First-principles data

(010)-oriented orthorhombic MnCrSb2O8 surface (Cmmm, no. 65), 9.9 Å film by HSE12s (remark: not the ground state) => electron affinity 5.35 eV
(010)-oriented monoclinic Ga2HgSe2 surface (C2/m, no. 12), 3.7 Å film by LDA => electron affinity 3.88 eV
(10-11)-oriented trigonal Mg2SrH6 surface (P-31m, no. 162), 10.0 Å film by PBEsol => electron affinity 2.38 eV
hexagonal MoSeTe (P6_3mc, no. 186), atomically thin sheet, 1 layer by rev-vdW-DF2 (remark: doubtful) => electron affinity 4.39 eV
(110)-oriented tetragonal Bi2Ni2ZrMg surface (I-42d, no. 122), 4.4 Å film by HSE06 => electron affinity 3.38 eV
PtS2, Fe dopant on a Pt site (FePt) in a sheet, 8.33% Fe by HSEsol (remark: doubtful) => electron affinity 5.03 eV
MnSn4Te5 (I4), (110) surface, 20.7 Å film by r2SCAN (remark: not the ground state) => electron affinity 3.97 eV
(11-20)-oriented rhombohedral ordered Mg0.25Hg0.75Te surface (R3m, no. 160), 6.9 Å film by HSE06 => electron affinity 3.78 eV
(11-20)-oriented trigonal ordered AlAs0.25Sb0.75 surface (P3m1, no. 156), 8.5 Å film by r2SCAN => electron affinity 3.73 eV
In4SnTe5 (I4/mmm), (100) surface, 4.4 Å film by optB88-vdW => electron affinity 4.40 eV
(001)-oriented monoclinic GdS2 surface (P2_1/c, no. 14), 11.6 Å film by PBEsol => electron affinity 3.93 eV
monoclinic TiHf2S5Se (Cm, no. 8), atomically thin sheet, 2 layers by SCAN+rVV10 => electron affinity 5.56 eV
RbK4F5 (C2/m), (010) surface, 7.6 Å film by r2SCAN => electron affinity 0.40 eV
In2SSeTe, atomically thin sheet by HISS (remark: doubtful) => electron affinity 5.51 eV
CuC4N2H4Cl2, sheet by HSE12 => electron affinity 3.73 eV
BaTiO3 (C2/c), (110) surface, 15.1 Å film by r²SCAN+D3(BJ)-ATM => electron affinity 1.76 eV [measured: BaTiO3 (P4mm): electron affinity = 3.82 eV]